[r2SCAN on HSE06 geometries] monoclinic HfO2 in P21/c, #14, manganese replacing hafnium (Mn_{Hf}), charge +2, spin 5/2, about C1 symmetry, nucleus: Hf with 7 O at 2.02 to 2.29 Å, 3.89 Å from the atom with the most spin: N↑ − N↓ in the atom's Voronoi cell = -0.020 electrons
[RPBE ΔSCF on r2SCAN+rVV10 geometries] clean Ir(111) surface, F atom (bonded to S; F-S 1.67 Å; one of 2 alike) of intact adsorbed SF4, surface concentration Γ = 0.98 nm⁻² (remark: its lab check passed, but had no case like this; at best metastable, as a reacted form is lower): F 1s binding energy (referenced to the Fermi level, calibrated to one measured line) = 684.64 eV
[rev-vdW-DF2] layer of atomic O on the Si-terminated CoSi2(111) surface, O coverage of 10.1 atoms/nm² (remark: this method missed its lab check on pure metals; the thin clean slab is slightly more stable with its upper planes slid; the layer reconstructs the surface, and other reconstructions may be lower; metastable, as a structure with a displaced host atom lies lower): mean adsorption energy per O atom (O taken from gaseous H2O minus H2, negative if exothermic) = -0.67 eV
[r2SCAN+rVV10] one Zn atom on free-standing monolayer 1H-WS2 with two neighbouring S vacancies in the upper face (remark: this method missed its lab check): binding energy at the most stable site, relative to the free atom (positive = bound) = 0.67 eV, transition-state energy for penetration relative to the free atom = 3.10 eV, energy relative to bulk Zn at its deepest site = 1.01 eV, energy relative to bulk Zn at the transition state for passing through = 4.79 eV, lowest-energy-site energy with respect to an adatom on the pristine monolayer = -0.50 eV, ΔETS for passing through the sheet (ref. adatom on pristine sheet) = 3.27 eV